Relaxed structures from a DFT study of P substituting for Ni at the (111) twin boundary in MnP-type NiSi

They can include metastable forms and reference structures, such as a clean host or a free molecule. Learned potentials proposed many of the starting structures, and made any amorphous part.

A slab (Ni119PSi120), relaxed in r2SCAN with the first 42 atoms held:
240
Lattice="10.3848 6.2326 0 -7.9396 6.2326 0 0 0 37.08" pbc="T T F"
Si -6.46 6.604 17.323
Si -0.352 6.603 17.323
Si 5.756 6.603 17.323
Ni -4.723 5.061 17.432
Ni 1.385 5.062 17.432
Ni 7.494 5.061 17.432
Si -2.501 4.282 17.643
Si 3.607 4.282 17.643
Si 1.776 10.515 17.643
Ni 2.162 2.571 17.686
Si -0.055 3.265 17.675
Ni 0.33 8.804 17.686
Ni 6.438 8.804 17.686
Si -1.886 9.498 17.675
Si 4.222 9.498 17.675
Si -4.05 7.264 17.844
Si 2.059 7.263 17.844
Si 8.167 7.263 17.844
Ni 0.085 1.333 18.978
Ni -0.811 5.036 18.977
Ni 5.298 5.035 18.977
Ni -1.746 7.565 18.978
Ni 4.362 7.565 18.978
Ni 3.466 11.268 18.977
Si -4.04 7.27 20.108
Si 2.068 7.269 20.108
Si 8.176 7.269 20.108
Ni 2.168 2.575 20.275
Si -0.048 3.268 20.272
Si -2.494 4.283 20.309
Si 3.614 4.283 20.309
Ni 0.337 8.808 20.275
Ni 6.445 8.808 20.275
Si -1.879 9.5 20.272
Si 4.229 9.5 20.272
Si 1.783 10.516 20.309
Ni -4.713 5.064 20.511
Ni 1.395 5.064 20.511
Ni 7.504 5.064 20.511
Si -6.449 6.605 20.629
Si -0.341 6.605 20.629
Si 5.767 6.605 20.629
P -2.872 7.329 6.335
Ni -0.983 1.056 6.511
Ni 3.285 7.282 6.493
Ni -1.809 5.025 6.758
Ni 4.371 5.004 6.8
Ni 2.529 11.145 6.828
Si -5.673 5.234 7.162
Si 0.395 5.251 7.186
Si 6.552 5.279 7.168
Si -1.792 2.908 7.446
Si 0.704 1.974 7.511
Si 4.978 8.186 7.525
Si 2.438 9.065 7.487
Si 4.269 2.971 7.558
Ni -3.979 3.685 7.596
Ni 2.105 3.689 7.598
Si -1.15 8.16 7.624
Ni 0.271 9.903 7.592
Ni -5.006 7.404 7.794
Ni 7.137 7.417 7.85
Ni 0.986 7.381 7.853
Si 8.832 5.838 8.032
Si 2.706 5.854 8.04
Si -3.367 5.828 8.074
Ni -7.149 6.235 8.746
Ni 5.057 6.241 8.804
Ni 5.967 3.724 8.939
Ni -1.032 6.181 8.859
Ni 4.115 9.962 8.917
Ni -0.122 3.723 8.98
Si -4.041 4.011 9.795
Si 2.106 4.058 9.793
Si 0.273 10.286 9.779
Ni -2.258 2.548 9.908
Ni 3.841 2.542 9.925
Ni 2.015 8.781 9.916
Si 0.002 1.742 10.095
Si -5.479 6.985 10.068
Si 0.647 7.002 10.118
Si 6.734 7.005 10.096
Si -1.843 7.983 10.125
Si 4.276 8.009 10.113
Ni -3.254 6.225 10.316
Ni 2.875 6.234 10.315
Ni 8.963 6.234 10.306
Si -1.538 4.665 10.514
Si 4.591 4.691 10.492
Si 2.76 10.936 10.467
Ni -5.391 5.005 11.285
Ni 0.709 5.008 11.278
Ni 6.82 4.999 11.267
Ni 1.681 2.506 11.503
Ni -0.142 8.745 11.516
Ni 5.968 8.736 11.539
Si -2.16 2.818 12.21
Si 3.941 2.819 12.213
Si 2.118 9.052 12.207
Ni -0.444 1.292 12.432
Ni -2.28 7.529 12.439
Ni 3.832 7.528 12.439
Si -3.675 5.764 12.608
Si 2.429 5.766 12.604
Si 8.539 5.759 12.595
Si 6.079 6.747 12.665
Si -6.137 6.762 12.663
Si -0.032 6.758 12.674
Ni -1.425 4.986 12.809
Ni 4.68 4.988 12.795
Ni 2.852 11.224 12.78
Si 0.281 3.451 13.017
Si -1.55 9.691 13.02
Si 4.553 9.689 13.025
Ni -3.565 3.763 13.737
Ni 2.541 3.764 13.732
Ni 0.717 9.996 13.729
Ni -4.413 7.512 13.992
Ni 1.697 7.513 13.991
Ni 7.803 7.508 13.983
Si -0.326 1.557 14.727
Si -2.156 7.794 14.73
Si 3.954 7.79 14.731
Ni -6.546 6.268 14.976
Ni -0.438 6.267 14.983
Ni 5.671 6.264 14.979
Si -1.849 4.52 15.089
Si 4.26 4.519 15.085
Si 2.433 10.753 15.079
Si -4.314 5.508 15.174
Si 1.795 5.508 15.171
Si 7.906 5.506 15.169
Ni 0.401 3.723 15.302
Ni -1.43 9.957 15.305
Ni 4.68 9.955 15.308
Si 2.113 2.205 15.479
Si 0.282 8.438 15.479
Si 6.392 8.433 15.479
Ni -1.718 2.547 16.218
Ni -3.55 8.781 16.221
Ni 2.559 8.782 16.218
Ni -2.574 6.268 16.495
Ni 3.534 6.266 16.494
Ni 9.643 6.267 16.494
Ni -2.561 6.27 21.452
Ni 3.547 6.269 21.451
Ni 9.656 6.27 21.451
Ni -1.708 2.551 21.734
Ni -3.539 8.784 21.734
Ni 2.569 8.784 21.734
Si 2.127 2.2 22.477
Si 0.296 8.432 22.477
Si 6.404 8.432 22.477
Ni 0.417 3.721 22.634
Ni -1.414 9.954 22.634
Ni 4.694 9.954 22.634
Si -4.3 5.506 22.773
Si 1.808 5.506 22.773
Si 7.916 5.506 22.773
Si -1.833 4.523 22.871
Si 4.275 4.523 22.871
Si 2.444 10.755 22.87
Ni -6.536 6.266 22.979
Ni -0.427 6.266 22.979
Ni 5.681 6.266 22.979
Si -0.312 1.56 23.218
Si -2.144 7.792 23.218
Si 3.964 7.792 23.218
Ni -4.398 7.505 23.961
Ni 1.71 7.505 23.962
Ni 7.818 7.505 23.962
Ni -3.552 3.761 24.211
Ni 2.556 3.761 24.211
Ni 0.725 9.994 24.211
Si 0.295 3.45 24.924
Si -1.536 9.683 24.924
Si 4.572 9.683 24.924
Ni -1.419 4.988 25.172
Ni 4.69 4.988 25.172
Ni 2.858 11.221 25.172
Si -3.663 5.758 25.342
Si 2.445 5.758 25.342
Si 8.553 5.758 25.342
Si -6.115 6.742 25.294
Si -0.007 6.742 25.293
Si 6.101 6.742 25.294
Ni -0.424 1.29 25.508
Ni -2.256 7.523 25.508
Ni 3.852 7.523 25.508
Si -2.147 2.815 25.723
Si 3.961 2.816 25.723
Si 2.13 9.048 25.723
Ni 1.706 2.498 26.435
Ni -0.126 8.73 26.435
Ni 5.982 8.73 26.435
Ni -5.369 4.978 26.663
Ni 0.739 4.978 26.663
Ni 6.847 4.978 26.663
Si -1.506 4.681 27.481
Si 4.602 4.681 27.481
Si 2.77 10.913 27.481
Ni -3.217 6.212 27.619
Ni 2.891 6.212 27.619
Ni 9 6.212 27.619
Si 0.029 1.729 27.832
Si -1.802 7.962 27.832
Si 4.306 7.962 27.832
Si -5.478 6.952 27.868
Si 0.63 6.952 27.868
Si 6.738 6.952 27.868
Ni -2.246 2.5 27.986
Ni 3.862 2.499 27.986
Ni 2.031 8.732 27.986
Si -3.958 4.054 28.174
Si 2.15 4.054 28.174
Si 0.318 10.287 28.174
Ni -0.111 3.715 28.953
Ni 5.997 3.716 28.953
Ni 4.166 9.948 28.953
Ni -7.19 6.203 29.251
Ni -1.082 6.203 29.251
Ni 5.026 6.203 29.251
Si -3.227 5.888 30.007
Si 2.881 5.888 30.007
Si 8.989 5.888 30.007
Ni -5.089 7.358 30.095
Ni 1.019 7.358 30.095
Ni 7.127 7.358 30.095
Si -1.769 2.76 30.347
Si 4.339 2.76 30.347
Ni -3.912 3.616 30.338
Ni 2.196 3.616 30.338
Si 2.507 8.992 30.347
Ni 0.365 9.849 30.339
Si 0.614 1.974 30.393
Si -1.218 8.206 30.393
Si 4.891 8.207 30.393
Si -5.511 5.211 30.598
Si 0.597 5.211 30.598
Si 6.705 5.211 30.599

A slab (Ni119PSi120), relaxed in r2SCAN with the first 42 atoms held:
240
Lattice="10.3848 6.2326 0 -7.9396 6.2326 0 0 0 37.08" pbc="T T F"
Si -6.46 6.604 17.323
Si -0.352 6.603 17.323
Si 5.756 6.603 17.323
Ni -4.723 5.061 17.432
Ni 1.385 5.062 17.432
Ni 7.494 5.061 17.432
Si -2.501 4.282 17.643
Si 3.607 4.282 17.643
Si 1.776 10.515 17.643
Ni 2.162 2.571 17.686
Si -0.055 3.265 17.675
Ni 0.33 8.804 17.686
Ni 6.438 8.804 17.686
Si -1.886 9.498 17.675
Si 4.222 9.498 17.675
Si -4.05 7.264 17.844
Si 2.059 7.263 17.844
Si 8.167 7.263 17.844
Ni 0.085 1.333 18.978
Ni -0.811 5.036 18.977
Ni 5.298 5.035 18.977
Ni -1.746 7.565 18.978
Ni 4.362 7.565 18.978
Ni 3.466 11.268 18.977
Si -4.04 7.27 20.108
Si 2.068 7.269 20.108
Si 8.176 7.269 20.108
Ni 2.168 2.575 20.275
Si -0.048 3.268 20.272
Si -2.494 4.283 20.309
Si 3.614 4.283 20.309
Ni 0.337 8.808 20.275
Ni 6.445 8.808 20.275
Si -1.879 9.5 20.272
Si 4.229 9.5 20.272
Si 1.783 10.516 20.309
Ni -4.713 5.064 20.511
Ni 1.395 5.064 20.511
Ni 7.504 5.064 20.511
Si -6.449 6.605 20.629
Si -0.341 6.605 20.629
Si 5.767 6.605 20.629
Ni -1.002 1.001 6.463
P 4.425 5.078 6.539
Ni -2.813 7.323 6.535
Ni 3.364 7.085 6.575
Ni -1.748 4.909 6.842
Ni 2.577 11.153 6.865
Si 0.429 5.245 7.149
Si -5.632 5.282 7.171
Si 6.617 5.255 7.245
Si 2.51 9.021 7.422
Si 0.681 1.915 7.493
Si -1.808 2.811 7.459
Si 4.318 2.932 7.497
Si -1.138 8.247 7.538
Si 4.981 8.227 7.529
Ni -3.952 3.68 7.606
Ni 0.328 9.915 7.598
Ni 2.082 3.644 7.657
Ni -5.082 7.428 7.837
Ni 1.017 7.389 7.822
Ni 7.117 7.379 7.86
Si -3.375 5.855 8.041
Si 8.896 5.858 8.069
Si 2.643 5.817 8.157
Ni 5.006 6.171 8.723
Ni -7.133 6.237 8.821
Ni -1.065 6.253 8.757
Ni -0.184 3.712 8.914
Ni 4.133 9.973 8.916
Ni 6.035 3.728 9.021
Si -4.02 4.047 9.786
Si 2.076 4.023 9.818
Si 0.314 10.28 9.806
Ni -2.281 2.54 9.904
Ni 3.859 2.57 9.9
Ni 2.029 8.759 9.924
Si -0.004 1.776 10.112
Si -5.463 7.018 10.102
Si 0.635 6.971 10.082
Si 6.713 6.974 10.079
Si -1.818 7.972 10.124
Si 4.274 7.997 10.089
Ni -3.24 6.235 10.313
Ni 8.978 6.235 10.322
Ni 2.885 6.219 10.368
Si -1.513 4.695 10.469
Si 4.609 4.686 10.499
Si 2.761 10.914 10.487
Ni -5.399 5.008 11.262
Ni 0.721 4.997 11.303
Ni 6.838 4.995 11.286
Ni 1.696 2.506 11.54
Ni -0.141 8.736 11.52
Ni 5.966 8.727 11.509
Si -2.163 2.815 12.197
Si 3.956 2.819 12.206
Si 2.117 9.05 12.21
Ni -0.443 1.297 12.436
Ni -2.271 7.523 12.447
Ni 3.836 7.528 12.437
Si -3.678 5.756 12.597
Si 2.43 5.764 12.633
Si 8.549 5.765 12.61
Si 6.089 6.748 12.659
Si -6.136 6.75 12.667
Si -0.029 6.753 12.667
Ni -1.43 4.985 12.782
Ni 4.683 4.992 12.791
Ni 2.856 11.217 12.795
Si 0.274 3.451 13.033
Si -1.55 9.684 13.028
Si 4.568 9.689 13.013
Ni -3.558 3.758 13.734
Ni 2.549 3.758 13.742
Ni 0.716 9.996 13.733
Ni -4.409 7.506 13.984
Ni 1.697 7.514 13.991
Ni 7.803 7.511 13.988
Si -0.323 1.557 14.729
Si -2.153 7.791 14.735
Si 3.952 7.794 14.729
Ni -6.542 6.265 14.978
Ni -0.437 6.265 14.98
Ni 5.669 6.269 14.974
Si -1.843 4.519 15.082
Si 4.264 4.522 15.085
Si 2.43 10.754 15.086
Si -4.308 5.504 15.17
Si 1.797 5.507 15.178
Si 7.905 5.509 15.173
Ni 0.405 3.72 15.313
Ni -1.426 9.956 15.31
Ni 4.679 9.957 15.299
Si 2.116 2.197 15.48
Si 0.284 8.436 15.48
Si 6.391 8.437 15.479
Ni -1.718 2.548 16.218
Ni -3.551 8.782 16.217
Ni 2.56 8.782 16.219
Ni -2.574 6.267 16.495
Ni 3.538 6.268 16.499
Ni 9.644 6.268 16.496
Ni -2.56 6.27 21.451
Ni 3.548 6.269 21.451
Ni 9.656 6.27 21.451
Ni -1.708 2.551 21.734
Ni -3.538 8.784 21.734
Ni 2.569 8.784 21.734
Si 2.127 2.2 22.477
Si 0.296 8.432 22.477
Si 6.404 8.432 22.477
Ni 0.417 3.721 22.634
Ni -1.414 9.954 22.634
Ni 4.694 9.954 22.634
Si -4.3 5.506 22.773
Si 1.808 5.505 22.773
Si 7.917 5.506 22.773
Si -1.833 4.523 22.87
Si 4.275 4.523 22.87
Si 2.444 10.755 22.87
Ni -6.535 6.267 22.979
Ni -0.427 6.266 22.978
Ni 5.681 6.266 22.979
Si -0.312 1.56 23.217
Si -2.143 7.793 23.217
Si 3.965 7.792 23.217
Ni -4.398 7.505 23.961
Ni 1.71 7.505 23.961
Ni 7.818 7.505 23.961
Ni -3.551 3.761 24.211
Ni 2.557 3.761 24.211
Ni 0.726 9.994 24.211
Si 0.296 3.45 24.923
Si -1.535 9.683 24.923
Si 4.573 9.683 24.923
Ni -1.417 4.988 25.172
Ni 4.691 4.988 25.172
Ni 2.859 11.221 25.172
Si -3.662 5.759 25.341
Si 2.446 5.759 25.342
Si 8.554 5.758 25.342
Si -6.114 6.742 25.293
Si -0.006 6.742 25.293
Si 6.102 6.742 25.293
Ni -0.424 1.29 25.507
Ni -2.255 7.523 25.507
Ni 3.853 7.523 25.508
Si -2.146 2.816 25.723
Si 3.962 2.816 25.723
Si 2.131 9.048 25.723
Ni 1.707 2.498 26.434
Ni -0.125 8.73 26.434
Ni 5.983 8.73 26.434
Ni -5.368 4.978 26.663
Ni 0.74 4.978 26.663
Ni 6.848 4.978 26.663
Si -1.505 4.681 27.48
Si 4.603 4.681 27.48
Si 2.772 10.913 27.481
Ni -3.215 6.213 27.619
Ni 2.892 6.213 27.619
Ni 9.001 6.212 27.619
Si 0.03 1.729 27.831
Si -1.801 7.962 27.831
Si 4.307 7.962 27.831
Si -5.477 6.952 27.868
Si 0.631 6.952 27.867
Si 6.74 6.952 27.868
Ni -2.244 2.5 27.986
Ni 3.864 2.499 27.986
Ni 2.032 8.732 27.986
Si -3.957 4.054 28.173
Si 2.151 4.054 28.173
Si 0.32 10.287 28.173
Ni -0.109 3.716 28.952
Ni 5.998 3.716 28.952
Ni 4.167 9.948 28.952
Ni -1.081 6.203 29.25
Ni -7.189 6.203 29.25
Ni 5.028 6.203 29.25
Si -3.226 5.887 30.006
Si 2.882 5.888 30.006
Si 8.99 5.887 30.006
Ni -5.088 7.358 30.094
Ni 1.021 7.358 30.094
Ni 7.129 7.358 30.094
Si -1.768 2.76 30.347
Si 4.34 2.76 30.347
Ni -3.91 3.616 30.338
Ni 2.198 3.616 30.338
Si 2.509 8.992 30.347
Ni 0.367 9.849 30.338
Si 0.615 1.974 30.392
Si -1.216 8.207 30.392
Si 4.892 8.207 30.392
Si -5.51 5.211 30.598
Si 0.598 5.211 30.598
Si 6.706 5.211 30.598

A slab (Ni119PSi120), relaxed in r2SCAN with the first 42 atoms held:
240
Lattice="10.3848 6.2326 0 -7.9396 6.2326 0 0 0 37.08" pbc="T T F"
Si -6.46 6.604 17.323
Si -0.352 6.603 17.323
Si 5.756 6.603 17.323
Ni -4.723 5.061 17.432
Ni 1.385 5.062 17.432
Ni 7.494 5.061 17.432
Si -2.501 4.282 17.643
Si 3.607 4.282 17.643
Si 1.776 10.515 17.643
Ni 2.162 2.571 17.686
Si -0.055 3.265 17.675
Ni 0.33 8.804 17.686
Ni 6.438 8.804 17.686
Si -1.886 9.498 17.675
Si 4.222 9.498 17.675
Si -4.05 7.264 17.844
Si 2.059 7.263 17.844
Si 8.167 7.263 17.844
Ni 0.085 1.333 18.978
Ni -0.811 5.036 18.977
Ni 5.298 5.035 18.977
Ni -1.746 7.565 18.978
Ni 4.362 7.565 18.978
Ni 3.466 11.268 18.977
Si -4.04 7.27 20.108
Si 2.068 7.269 20.108
Si 8.176 7.269 20.108
Ni 2.168 2.575 20.275
Si -0.048 3.268 20.272
Si -2.494 4.283 20.309
Si 3.614 4.283 20.309
Ni 0.337 8.808 20.275
Ni 6.445 8.808 20.275
Si -1.879 9.5 20.272
Si 4.229 9.5 20.272
Si 1.783 10.516 20.309
Ni -4.713 5.064 20.511
Ni 1.395 5.064 20.511
Ni 7.504 5.064 20.511
Si -6.449 6.605 20.629
Si -0.341 6.605 20.629
Si 5.767 6.605 20.629
Ni -1.011 0.986 6.474
Ni -2.845 7.402 6.549
Ni 3.315 7.271 6.565
Ni -1.71 4.924 6.852
Ni 2.578 11.159 6.87
Si 0.48 5.248 7.195
Si -5.626 5.277 7.202
Si 6.633 5.238 7.269
Si -1.804 2.815 7.444
Si 0.682 1.878 7.513
Si -1.091 8.184 7.534
Si 4.989 8.233 7.537
Si 2.482 9.06 7.509
Si 4.254 2.954 7.588
Ni 2.093 3.602 7.627
Ni -3.941 3.687 7.606
Ni 0.332 9.9 7.62
Ni 7.116 7.381 7.823
Ni 1.06 7.349 7.887
Ni -5.081 7.399 7.889
Si 2.81 5.705 7.978
Si -3.35 5.869 8.031
Si 8.892 5.854 8.097
Ni 5.018 6.2 8.68
Ni -7.146 6.208 8.84
Ni -1.044 6.229 8.798
Ni -0.165 3.691 8.908
Ni 5.979 3.729 8.941
Ni 4.15 9.966 8.942
Si -4.002 4.048 9.789
Si 2.088 4.018 9.792
Si 0.276 10.264 9.811
Ni -2.269 2.528 9.904
Ni 2.029 8.761 9.933
Ni 3.864 2.535 9.956
Si -0.001 1.758 10.122
Si -5.47 7 10.125
Si 0.633 6.98 10.114
Si 6.725 6.964 10.059
Si -1.813 7.992 10.116
Si 4.28 7.979 10.084
Ni -3.228 6.226 10.316
Ni 2.868 6.213 10.271
Ni 8.988 6.219 10.355
Si -1.514 4.67 10.472
Si 4.601 4.701 10.457
Si 2.761 10.894 10.503
Ni -5.39 4.999 11.276
Ni 0.715 4.985 11.281
Ni 6.828 4.997 11.288
Ni 1.692 2.505 11.539
Ni -0.134 8.731 11.539
Ni 5.965 8.724 11.502
Si -2.166 2.804 12.196
Si 3.954 2.827 12.223
Si 2.123 9.049 12.22
Ni -2.275 7.529 12.442
Ni 3.835 7.52 12.424
Ni -0.441 1.293 12.452
Si -3.676 5.76 12.604
Si 2.435 5.758 12.585
Si 8.54 5.761 12.623
Si -6.133 6.749 12.674
Si -0.029 6.739 12.666
Si 6.084 6.753 12.658
Ni -1.434 4.979 12.783
Ni 4.681 4.994 12.78
Ni 2.851 11.217 12.801
Si 0.275 3.452 13.029
Si -1.55 9.689 13.03
Si 4.565 9.681 13.011
Ni -3.56 3.756 13.731
Ni 2.546 3.765 13.737
Ni 0.716 9.991 13.742
Ni -4.408 7.508 13.994
Ni 1.697 7.504 13.984
Ni 7.804 7.51 13.99
Si -0.323 1.559 14.737
Si -2.152 7.792 14.732
Si 3.951 7.788 14.722
Ni -6.544 6.265 14.981
Ni -0.437 6.263 14.978
Ni 5.67 6.268 14.976
Si -1.846 4.518 15.081
Si 4.266 4.521 15.08
Si 2.432 10.752 15.09
Si -4.31 5.501 15.17
Si 1.799 5.506 15.17
Si 7.905 5.507 15.175
Ni 0.404 3.724 15.31
Ni -1.425 9.954 15.313
Ni 4.679 9.953 15.3
Si 2.116 2.203 15.48
Si 0.286 8.431 15.479
Si 6.391 8.435 15.479
Ni -1.719 2.548 16.221
Ni -3.549 8.782 16.218
Ni 2.561 8.779 16.218
Ni -2.575 6.266 16.493
Ni 3.536 6.267 16.494
Ni 9.645 6.268 16.5
Ni -2.559 6.27 21.448
Ni 3.549 6.27 21.449
Ni 9.657 6.271 21.451
Ni -1.707 2.55 21.736
Ni -3.539 8.783 21.733
Ni 2.571 8.784 21.735
Si 2.13 2.199 22.478
Si 0.299 8.435 22.477
Si 6.402 8.432 22.476
Ni 0.42 3.719 22.635
Ni -1.411 9.955 22.631
Ni 4.694 9.954 22.642
Si -4.297 5.505 22.773
Si 1.808 5.506 22.771
Si 7.917 5.51 22.772
Si -1.83 4.523 22.867
Si 4.274 4.522 22.865
Si 2.445 10.758 22.869
Ni -6.531 6.268 22.981
Ni -0.425 6.267 22.978
Ni 5.681 6.266 22.978
Si -0.311 1.559 23.222
Si -2.141 7.793 23.209
Si 3.965 7.792 23.221
Ni -4.396 7.502 23.965
Ni 1.713 7.509 23.96
Ni 7.818 7.508 23.962
Ni -3.547 3.759 24.209
Ni 2.558 3.759 24.212
Ni 0.726 10 24.213
Si 0.3 3.446 24.924
Si -1.536 9.68 24.918
Si 4.581 9.684 24.93
Ni -1.41 4.984 25.167
Ni 4.692 4.988 25.155
Ni 2.868 11.224 25.168
Si -3.658 5.753 25.346
Si 2.448 5.762 25.329
Si 8.564 5.766 25.343
Si -6.11 6.748 25.3
Si -0.003 6.748 25.294
Si 6.107 6.737 25.292
Ni -0.421 1.293 25.518
Ni -2.249 7.516 25.493
Ni 3.854 7.526 25.517
Si -2.147 2.815 25.727
Si 3.967 2.808 25.728
Si 2.128 9.055 25.72
Ni 1.714 2.503 26.442
Ni -0.13 8.739 26.444
Ni 5.983 8.718 26.445
Ni -5.371 4.983 26.67
Ni 0.752 4.98 26.657
Ni 6.86 4.982 26.654
Si 4.611 4.67 27.437
Si -1.508 4.691 27.472
Si 2.778 10.937 27.479
Ni -3.224 6.221 27.623
Ni 2.904 6.207 27.606
Ni 9 6.229 27.639
Si 0.026 1.748 27.838
Si -1.8 7.939 27.814
Si 4.301 7.969 27.846
Si 6.732 6.94 27.876
Si -5.469 6.969 27.875
Si 0.637 6.952 27.868
Ni -2.261 2.499 27.994
Ni 3.871 2.525 28.014
Ni 2.04 8.734 27.977
Si -3.96 4.06 28.171
Si 2.145 4.061 28.185
Si 0.36 10.306 28.17
Ni 6.078 3.717 28.84
Ni -0.123 3.735 28.943
Ni 4.166 9.972 28.953
Ni -1.08 6.213 29.248
Ni -7.174 6.232 29.258
Ni 5.008 6.157 29.252
Si 2.777 5.993 29.946
Si -3.214 5.849 30.007
Si 8.989 5.888 30.02
Ni 7.119 7.339 30.097
Ni -5.07 7.377 30.11
Ni 0.993 7.384 30.126
Si -1.766 2.759 30.344
Ni -3.9 3.617 30.331
Si 2.498 9.024 30.342
Si 0.619 1.994 30.42
Si 4.431 2.711 30.365
Ni 2.174 3.647 30.357
Si -1.214 8.229 30.385
Si 4.893 8.243 30.388
Ni 0.335 9.88 30.351
Si -5.507 5.221 30.612
Si 0.511 5.206 30.652
Si 6.642 5.202 30.666
P 4.299 4.837 31.268
